DFT results

r2SCAN+rVV10 run on calcium cobalt copper oxide (Ca2CoCuO4) (Immm), Immm ordering, 50% unlike pairs (remark: doubtful: it includes the strain energy of another functional's geometry) finished: ΔEf = -2.0 eV atom⁻¹
vdW-DF-C09 run on Cs2Ge2Se5 (P21/c) finished: ΔEf = -0.8 eV atom⁻¹
r2SCAN run on BiSb3Se6 (C2/c) (remark: doubtful: it includes the strain energy of another functional's geometry) finished: ΔEf = 0.0 eV atom⁻¹
PBEsol run on In7P4As3 (R3m), R3m ordering, 29% unlike pairs finished: ΔEf = -0.2 eV atom⁻¹
HSE06 run on sodium copper lanthanum arsenide (NaCu2LaAs2) (P-3m1) (remark: doubtful: it includes the strain energy of another functional's geometry) finished: ΔEf = -0.8 eV atom⁻¹
r2SCAN run on Ga3AlN2P2 (Pm) finished: ΔEf = -0.5 eV atom⁻¹
r2SCAN+rVV10 run on TiHf2S5Se (Cm) (remark: doubtful: it includes the strain energy of another functional's geometry) finished: ΔEf = -1.7 eV atom⁻¹
WC run on rubidium indium thallium selenide (RbIn2TlSe4) (P-6m2) (remark: doubtful: it includes the strain energy of another functional's geometry) finished: ΔEf = -0.7 eV atom⁻¹
PBEsol run on Ba4As2O (I4mm) finished: ΔEf = -1.6 eV atom⁻¹
r2SCAN run on U-Rh-Mg compound U2RhMg8 (P4/mmm) (remark: doubtful: it includes the strain energy of another functional's geometry) finished: ΔEf = 0.2 eV atom⁻¹
LDA run on GaGeBi2 (Fm-3m) finished: ΔEf = 0.2 eV atom⁻¹
PBEsol run on PbO2 (lead dioxide) (C2/m) finished: ΔEf = -0.9 eV atom⁻¹ [lab value: PbO2 (tetragonal, P42/mnm): formation enthalpy = -277 kJ/mol]